Computed values

orthorhombic AlGaN2 (010) on a cubic HfN (100) substrate / r²SCAN+rVV10 (remark: this method missed its lab check) / static ε_zz of the film (z along the normal): 8.76
Fd-3m C(100) on Fm-3m Ir(100), which rearranged / r²SCAN+rVV10 (remark: this method missed its lab check) / static ε_zz of the film (z along the normal): 5.83
orthorhombic Si2CN4 (100) on a fcc Cu (110) substrate / r²SCAN+rVV10 (remark: this method missed its lab check) / static ε_zz of the film (z along the normal): 5.12
monoclinic Y2SiO5 (11-1) on a bcc Mo (110) substrate / r²SCAN+rVV10 (remark: this method missed its lab check) / static ε_zz of the film (z along the normal): 11.3
P63mc BeO(10-10) on Fm-3m Pd(100) / r²SCAN+rVV10 (remark: this method missed its lab check) / static ε_zz of the film (z along the normal): 6.71
tetragonal MgF2 (100) on a tetragonal WSi2 (001) substrate / r²SCAN+rVV10 (remark: this method missed its lab check) / static ε_zz of the film (z along the normal): 5.36
Pnma YF3(010) on I41/amd Mo2N(001) / r²SCAN+rVV10 (remark: this method missed its lab check) / static ε_zz of the film (z along the normal): 8.95
P63mc BeO(11-20) on P63/mmc Ti(10-10) / r²SCAN+rVV10 (remark: this method missed its lab check) / static ε_zz of the film (z along the normal): 6.70
P31c Si3N4(10-10) on Fm-3m Pd(110) / r²SCAN+rVV10 (remark: this method missed its lab check) / static ε_zz of the film (z along the normal): 7.84
tetragonal MgF2 (100) on a bcc Nb (100) substrate / r²SCAN+rVV10 (remark: this method missed its lab check) / static ε_zz of the film (z along the normal): 5.35
cubic HfO2 (111) on a ML HfS2 substrate / r²SCAN+rVV10 (remark: it rests on a soft mode; this method missed its lab check) / static ε_zz of the film (z along the normal): 33.4
monoclinic ZrO2 (110) on a graphene substrate / r²SCAN+rVV10 (remark: this method missed its lab check) / static ε_zz of the film (z along the normal): 20.8